Computed values

r2SCAN run on Hf2Ti3N5 (Immm) finished: lattice constant a = 3.090 Å, lattice constant b = 4.372 Å, lattice constant c = 15.41 Å
r2SCAN+D3(BJ)-ATM run on Sb4As3Br3 (C2/m) (remark: doubtful: it includes the strain energy of another functional's geometry) finished: formation energy = -0.22 eV per atom
r2SCAN run on InGaAl2O6 (R3), neutral vacancy on the In sublattice (V_In), 40-atom simulation cell, with respect to the elemental phases (remark: doubtful: it includes the strain energy of another functional's geometry) finished: formation energy = 8.57 eV
HSE06 run on Al4GeSiS10 (Pmn21), neutral vacancy on the S sublattice (V_S) (site 5 of 8), 32-atom simulation cell finished: theoretical widest gap near the Fermi level = 2.392 eV, theoretical gap between filled and empty levels = 2.392 eV
PBE run on rock-salt titanium(III) nitride (Fm-3m) finished: density of states within about 0.2 eV of the Fermi level = 0.408 states/eV per atom, mean Fermi velocity = 7.222 10⁵ m/s
PBEsol run on (0001) titanium(III) oxyfluoride surface (R-3m), d_slab = 11.5 Å finished: surface energy = 0.24 J/m²
LDA run on iron ditelluride, (010) thin film, ca. 9 Å thick, outermost tellurium exchanged for sulfur finished: magnetic moment = 0.00 μB per atom
HSE06 run on wurtzite MgO (P63mc), (11-20) surface, 13.2 Å film finished: theoretical band gap = 4.69 eV; vs measured: bulk MgO (Fm-3m): band gap = 7.83 eV